DFT results

compound  theory  remark  0 K thermochemical threshold energy [eV]
O atom elimination from CrOCl2 upon gas-phase electron capture to leave the CrCl2⁻ anion  r²SCAN-D4//ωB97X-D3(BJ)  not checked against measurements  2.70